Simulation summary

Task: estimate the LAK on r²SCAN geometries result for SnO2 (P42/mnm) with S on 3.12% of the O sites (1.7×10²¹ cm⁻³) (periodic array of neutral dopants, at the undoped r2SCAN lattice, site symmetry m, no spin-orbit coupling) (remark: not checked against measurements; another form is close in energy, and other methods may prefer it).
Answer: zone-folding-corrected conduction-band group velocity relative to the undoped band's, at the Fermi level that one electron per dopant would give 0.97, Bloch spectral weight of the unfolded CB where E_F would lie if each dopant donated one electron 95 %, relative S weight in conduction-band states at the one-electron-per-dopant filling level 2.0 % and replaced-atom character of the undoped conduction band at the energy corresponding to a filling of one electron per dopant 1.4 %

Q: What does TASK on r²SCAN geometries give for 4H-SiC (P63mc) with Sb on 1.56% of the Si sites (7.6×10²⁰ cm⁻³) (periodic array of neutral dopants, site beside 4 C (hexagonal), at the undoped r2SCAN lattice, site symmetry 3m, no spin-orbit coupling) (remark: not checked against measurements; another form is close in energy, and other methods may prefer it)?
A: The ratio of doped to pristine band group velocity at the Fermi level, with supercell folding corrected for is 0.98, the band-unfolding weight on the Fermi surface is 98 %, the Sb character of the band at the Fermi surface is 7.2 % and the percentage contribution of the replaced atom to the undoped band at the Fermi level is 1.1 %.

Q: What does TASK on r²SCAN+rVV10 geometries give for 2H-WS2 (P63/mmc) with As on 1.56% of the S sites (5.7×10²⁰ cm⁻³) (bulk layered crystal, periodic array of neutral dopants, at the undoped r2SCAN+rVV10 lattice, no spin-orbit coupling) (remark: not checked against measurements)?
A: The ratio of doped to pristine band group velocity at the Fermi level, with supercell folding corrected for is 0.97, the band-unfolding weight on the Fermi surface is 88 %, the As character of the band at the Fermi surface is 2.8 % and the percentage contribution of the replaced atom to the undoped band at the Fermi level is 0.5 %.

Task: estimate the TASK on r²SCAN geometries result for SiGe (F-43m) with Tl on 6.25% of the Ge sites (1.5×10²¹ cm⁻³) (ordered alloy, periodic array of neutral dopants, at the undoped r2SCAN lattice, no spin-orbit coupling) (remark: not checked against measurements; the mass is rough, as the band is strongly mixed).
Answer: ratio of doped to pristine band group velocity at the Fermi level, with supercell folding corrected for 0.99